Computed values

formula  symmetry  system  functional  result  experiment
O5 P1 Ta1  No. 129  at 20 GPa  HSE06+BSE  binding energy E_b of the lowest-energy direct exciton 1.014 eV; photon energy of the first optically allowed exciton resonance 5.013 eV; BSE refractive index at 589 nm 2.114  -
Br1 Cl1 H1 Na1  No. 8  +1.5% biaxial strain in the (100) plane, other dimensions held  HSE06+BSE  binding energy E_b of the lowest-energy direct exciton 1.017 eV; photon energy of the first optically allowed exciton resonance 4.617 eV; BSE refractive index at 589 nm 1.832  -
C2HgN2S2  P21/c  -  G0W0+BSE  binding energy E_b of the lowest-energy direct exciton 1.247 eV; photon energy of the first optically allowed exciton resonance 4.168 eV; BSE refractive index at 589 nm 1.963  -
scheelite-type calcium molybdate  No. 88  -1.5% uniaxial strain along [110]  HSE06+BSE  binding energy E_b of the lowest-energy direct exciton 1.394 eV; photon energy of the first optically allowed exciton resonance 3.973 eV; BSE refractive index at 589 nm 2.080  unstrained CaMoO4 (powellite, I41/a): refractive index 1.97 (at 589 nm, single listed index)
Cl6 In1 Se1 Tl1  No. 82  -  G0W0+BSE  binding energy E_b of the lowest-energy direct exciton 0.462 eV; BSE refractive index at 589 nm 2.243  -
C1 N4 Si2  No. 41  +1% biaxial strain in the (001) plane, other dimensions held  HSE06+BSE  binding energy E_b of the lowest-energy direct exciton 1.449 eV; BSE refractive index at 589 nm 1.881  -
F2 O6 P2 Ti1  No. 164  -0.75% biaxial strain in the (0001) plane  HSE06+BSE  binding energy E_b of the lowest-energy direct exciton 1.395 eV; photon energy of the first optically allowed exciton resonance 3.363 eV; BSE refractive index at 589 nm 1.839  -
bismuth(III) phosphate  No. 63  at 4 GPa  HSE06+BSE  binding energy E_b of the lowest-energy direct exciton 0.509 eV; photon energy of the first optically allowed exciton resonance 5.005 eV; BSE refractive index at 589 nm 2.153  -